DFT results

reaction Ir(C2H4)2(Cp)* → Ir(C2H4)2* + (Cp)* on Ir(111) precovered with 5.6 CO per nm², A = 1.61 nm² by rev-vdW-DF2 (remark: DFT didn't follow the whole path) => iridium-carbon distance in the activated complex (bond being broken) 3.55 Å, TS imaginary mode frequency with a frozen slab (absolute value) 21 1/cm, q$_{ads}$(TS), net Bader charge 0.56 e, ΔE$_{ZPE}$‡ for the forward reaction -0.02 eV